Ni5ZnGa4 (P4/mmm); r2SCAN; real permittivity ε′ at 633 nm -1.6; dielectric loss factor ε″ at 633 nm wavelength 9.1
PbHgPuBr6 (P312); HSE06; calculated minimum vertical gap between the valence and conduction bands 1.00 eV
TiNb2Zn (P4/mmm); r2SCAN; ε2^inter(3 eV) 22; ε2^inter(5 eV) 7.4
MgV4S8 (F-43m); r2SCAN; magnetization M 0.5 μB per atom
Rb3RhO3 (Cmcm); r2SCAN; c-axis hole effective mass 2.9 m_0; mh* (∥ a) 22 m_0; mh* (∥ b) 34 m_0
Mg2InGa6 (Immm); r2SCAN; enthalpy of formation -0.1 eV per atom
Y2NiAuAl6 (P4mm); r2SCAN; dNN(Ni–Al) 2.29 Å; dNN(Au–Al) 2.45 Å; dNN(Y–Al) 3.08 Å
ScNb4Ru5 (P4/mmm); r2SCAN; mean Bader charge on scandium atoms 1.52 e; mean Bader charge on niobium atoms 1.16 e; mean Bader charge on ruthenium atoms -1.23 e
Na6HgF8 (Fm-3m); r2SCAN; enthalpy of formation -2.6 eV per atom
BaSr3Sn2 (Pmc21); r2SCAN shifted to the HSE06 gap; long-wavelength refractive index 3.71; electronic contribution to the dielectric constant 13.7; n(589 nm) 3.69; long-wavelength birefringence 0.064; Δn(589 nm) 0.282; direct absorption onset at α = 1 μm⁻¹ 0.64 eV
Ni2HfGe (Cmcm); r2SCAN; reflectance at 450 nm 51 %; reflectance at 550 nm 54 %; reflectance at 633 nm 52 %; reflectance at 650 nm 53 %
cubic KSbF6; r2SCAN; bulk elastic modulus 20 GPa
CaBi2TeO8 (Cmmm); r2SCAN; elastic constant C44 50.9 GPa; elastic constant C55 46.9 GPa; elastic constant C66 26.1 GPa
BaC2O2N2 (R-3c); r2SCAN; effective hole mass parallel to the ab plane 11 m_0; c-axis hole effective mass 45 m_0
GaTeI (Pmn21); r2SCAN+rVV10 shifted to the HSE06 gap; real part of the refractive index for E ∥ a at 589 nm 2.90; refractive index at 589 nm for light polarized along b 2.76; c-axis refractive index at 589 nm 2.88
Sr4MgFe3O12 (Im-3m); r2SCAN; site-averaged Fe spin moment (incl. induced contributions) 3.48 Bohr magnetons